Q: What does r2SCAN+SOC + a Boltzmann size-effect model give for elemental silver in Fm-3m, no. 225 (orientation-averaged, single crystal, diffuse surface scattering (p = 0))?
A: The thin-film resistivity at 295 K and 5 nm thickness is 8.56 μΩ·cm, the thin-film resistivity at 295 K and 10 nm thickness is 5.48 μΩ·cm, the thin-film resistivity at 295 K and 20 nm thickness is 3.74 μΩ·cm and the thin-film resistivity at 295 K and 50 nm thickness is 2.56 μΩ·cm.

Q: What does one-shot HSE06 on r2SCAN+rVV10 orbitals and geometries give for a freestanding HfO2 membrane with (110) faces and 8 cation layers, derived from the polar oIII polymorph (Pca2_1) (c as the polar axis, biaxial strain of +3%, no adsorbates) (remark: not checked against measurements; the k-mesh can miss a band edge)?
A: The IP (average of both sides) is 6.89 eV, the EA (average of both surfaces) is 1.45 eV and the calculated bandgap (counting any surface states) is 5.45 eV.

Task: estimate the HSE06 + one-dimensional multiphonon theory result for a H interstitial (H_i) in diamond cubic elemental silicon (total spin moment of 0 μB in the +1 charge state and 1 μB in the 0 charge state) (remark: one charge is never the lowest (negative U); from an extrapolated curve; other routes probably dominate; such values missed their lab check badly, and real capture can be far faster).
Answer: σn(T = 300 K) for direct multiphonon capture of an electron at a defect of charge +1 1.1e-14 cm², σn(T = 150 K) for direct multiphonon capture of an electron at a defect of charge +1 1.2e-14 cm², σn(T = 450 K) for direct multiphonon capture of an electron at a defect of charge +1 1.2e-14 cm², Cn (300 K, direct multiphonon capture, defect charge q = +1 before capture) 2.2e-07 cm³/s and thermal activation energy of σn near 300 K, electron capture at q = +1 0.00 eV

Q: What does r²SCAN give for an H atom (of a hydroxyl; nearest O at 0.972 and 2.49 Å; its O has Zn at 2.09 Å (which has 5 O), In at 2.18 Å (6 O), Zn at 2.28 Å (4 O)) at interstitial H (charge -1; as a hydroxyl; nearest metals Zn at 2.6 Å, Zn at 2.7 Å, In at 2.7 Å, Ga at 3.1 Å and Ga at 3.3 Å) in amorphous-phase InGaZnO4 (remark: such values missed their lab check, which had only other elements; a learned potential made the glass; metals trap two of the electrons, and in HSE06 such forms are almost never as stable as charge +1; includes a lasting rearrangement of the glass)?
A: The quadrupolar coupling C_Q(²H) is 0.284 MHz and the EFG tensor asymmetry is 0.03.